Computed values

Within HSE06, a Y atom (bonded to 7 O at 2.29 to 2.55 Å; 3.2 Å into the amorphous Y2O3 from the interface) in a stack of amorphous SiO<sub>2</sub> capped with amorphous Y<sub>2</sub>O<sub>3</sub> (remark: one small model of the interface) is found to have an intrinsic-atomic-orbital (IAO) charge of Y (ground state) of 1.31 e.